Calculated properties

ZrB2 (zirconium diboride) (P6/mmm), rhenium interstitial migration / r2SCAN meta-GGA / μ(Re) at the transition state 0 μ_B / relaxation volume at the saddle point 30.8 Å^3 / nearest rhenium-boron distance at the transition state 1.98 Å / nearest rhenium-zirconium distance at the transition state 2.38 Å